1. tetragonal rutile SnO<sub>2</sub>, (Ta<sub>Sn</sub>–H<sub>i</sub>) defect complex: HSE06 binding energy E<sub>b</sub> for p-type limit, E<sub>F</sub> = E<sub>v</sub> (positive = bound) -0.32 eV, binding energy E<sub>b</sub> for E<sub>F</sub> = E<sub>v</sub> + E<sub>g</sub>/2 (positive = bound) -0.32 eV, binding energy E<sub>b</sub> for n-type limit, E<sub>F</sub> = E<sub>c</sub> (positive = bound) -0.32 eV, binding energy E<sub>b</sub> for neutral pair from neutral constituents (positive = bound) -0.32 eV